Na₂CdSnS₄ in I4̄, no. 82 by r2SCAN+rVV10 and r2SCAN → 11 component of the elastic stiffness tensor in Voigt notation 61.3 GPa, 12 component of the elastic stiffness tensor in Voigt notation 29.2 GPa, 13 component of the elastic stiffness tensor in Voigt notation 29.8 GPa, 33 component of the elastic stiffness tensor in Voigt notation 23.2 GPa, 44 component of the elastic stiffness tensor in Voigt notation 15.4 GPa, 66 component of the elastic stiffness tensor in Voigt notation 2.2 GPa
C₆H₆CdN₄O₄ in P1̄, no. 2, p-type transport by r2SCAN+SOC (remark: The holes are so heavy that they may hop rather than move in bands, which the calculation assumes) → Seebeck coefficient at 600 K and a carrier concentration of 1e+18 cm⁻³ 728 μV K⁻¹, Seebeck coefficient at 600 K and a carrier concentration of 1e+19 cm⁻³ 530 μV K⁻¹, Seebeck coefficient at 600 K and a carrier concentration of 1e+20 cm⁻³ 331 μV K⁻¹, Seebeck coefficient at 600 K and a carrier concentration of 1e+21 cm⁻³ 126 μV K⁻¹
tetragonal SrHfO₃ in I4/mcm, no. 140, n-type carriers by HSE06+SOC → Seebeck coefficient at 900 K and a carrier concentration of 1e+18 cm⁻³ -656 μV K⁻¹, Seebeck coefficient at 900 K and a carrier concentration of 1e+19 cm⁻³ -459 μV K⁻¹, Seebeck coefficient at 900 K and a carrier concentration of 1e+20 cm⁻³ -270 μV K⁻¹, Seebeck coefficient at 900 K and a carrier concentration of 1e+21 cm⁻³ -116 μV K⁻¹
VW₃Se₈ in P6̄m2, no. 187 by r2SCAN+rVV10 → dNN(V–Se) 2.48 Å, dNN(W–Se) 2.53 Å
RhAsTe in P2₁3, no. 198, at 300 K by DFT (r2SCAN) → frequency ω at which the normalized cumulative κL of 100 nm grains reaches 50% 92 1/cm, frequency ω at which the normalized cumulative κL of 100 nm grains reaches 90% 181 1/cm
Bi₂(SO₄)₃ in R3̄, no. 148, p-type transport by r2SCAN+SOC (remark: The holes are so heavy that they may hop rather than move in bands, which the calculation assumes) → Seebeck coefficient at 900 K and a carrier concentration of 1e+18 cm⁻³ 841 μV K⁻¹, Seebeck coefficient at 900 K and a carrier concentration of 1e+19 cm⁻³ 642 μV K⁻¹, Seebeck coefficient at 900 K and a carrier concentration of 1e+20 cm⁻³ 444 μV K⁻¹, Seebeck coefficient at 900 K and a carrier concentration of 1e+21 cm⁻³ 244 μV K⁻¹
KLaP₄O₁₂ in P2₁, no. 4 by DFT (r2SCAN) → heat capacity per unit mass at constant volume and 298 K 0.588 J/g·K
A15 Ta₃Sb, n-type carriers by r2SCAN+SOC (remark: The undoped crystal's own electrons and holes change the coefficient by 10 μV/K or more up to 10²¹ per cm³ at 300 K, up to 10²¹ at 600 K and up to 10²¹ at 900 K, and the second set's often at heavier doping and lower temperature too. Those values, of which some even have their sign reversed, hang on the overlap, and on giving electrons and holes the same relaxation time. HSE06 gives these bands no gap) → Seebeck coefficient at 600 K and a carrier concentration of 1e+18 cm⁻³ 12 μV K⁻¹, Seebeck coefficient at 600 K and a carrier concentration of 1e+19 cm⁻³ 12 μV K⁻¹, Seebeck coefficient at 600 K and a carrier concentration of 1e+20 cm⁻³ 9 μV K⁻¹, Seebeck coefficient at 600 K and a carrier concentration of 1e+21 cm⁻³ -20 μV K⁻¹
rock-salt CaO in Fm-3m, holes by r2SCAN+SOC → peak relaxation-time-normalized power factor at 300 K 19 ×10¹⁰ W/(m K² s), peak relaxation-time-normalized power factor at 600 K 55 ×10¹⁰ W/(m K² s), peak relaxation-time-normalized power factor at 900 K 93 ×10¹⁰ W/(m K² s)
HgCd₂O₃ in R3̄m, no. 166, p-type transport by HSE06+SOC → Seebeck coefficient at 300 K and a carrier concentration of 1e+18 cm⁻³ 723 μV K⁻¹, Seebeck coefficient at 300 K and a carrier concentration of 1e+19 cm⁻³ 525 μV K⁻¹, Seebeck coefficient at 300 K and a carrier concentration of 1e+20 cm⁻³ 328 μV K⁻¹, Seebeck coefficient at 300 K and a carrier concentration of 1e+21 cm⁻³ 145 μV K⁻¹
ordered CaSe₀.₅S₀.₅ in R3̄m, no. 166, at 600 K by DFT (r2SCAN) → cubic anharmonic force as a percentage of the harmonic force at classical thermal displacements 24, percent of heat-carrying phonon scattering due to four-phonon processes 18, tunnelling contribution as a percentage of thermal conductivity 4
Fe₂(SeO₃)₃ in P6₃/m, no. 176 by r2SCAN+U (remark: without LO-TO splitting) → highest-frequency Γ mode without LO–TO splitting 914 1/cm